{"compound": "CsIF₂", "space_group": "P6₃/mmc, no. 194", "method": "hybrid DFT (HSE06)", "remark": "doubtful: two programs disagree under PBEsol", "lattice constant c [Å]": 12.88}
{"compound": "BaSi₄O₉", "space_group": "C2, no. 5", "method": "BLYP", "remark": "doubtful: it includes the strain energy of another functional's geometry", "formation enthalpy [eV per atom]": -2.8}
{"compound": "WRu2Ga", "space_group": "P4/mmm", "method": "vdW-DF-cx", "calculated band gap [eV]": 0.0}
{"compound": "Ge₆STe₅", "space_group": "C2/m, no. 12", "method": "MACE-MPA-0 (machine-learned potential)", "frequency of the lowest Γ-point optical mode (negative values denote imaginary frequencies) [cm-1]": -97.09}
{"compound": "Fe₆BSi₂", "space_group": "P6̄2m, no. 189", "method": "MS-PBEl", "remark": "doubtful: it includes the strain energy of another functional's geometry", "formation enthalpy [eV per atom]": -0.3}
{"compound": "YAgSi", "space_group": "P6₃/mmc, no. 194", "method": "PET-OMat-S (machine-learned potential)", "remark": "without LO-TO splitting", "maximum zone-center phonon frequency (no LO-TO splitting) [cm-1]": 299}
{"compound": "NbVF₆", "space_group": "I4/mmm, no. 139", "method": "BEEF-vdW", "remark": "doubtful: it includes the strain energy of another functional's geometry", "formation enthalpy [eV per atom]": -2.9}
{"compound": "Ba2CuO3", "space_group": "Immm", "method": "DFT-LDA", "R(589 nm) [%]": 15.34, "optical constant n at 589 nm": 2.181, "k at 589 nm": 0.431, "optical constant n at 193 nm": 2.200, "k at 193 nm": 0.699}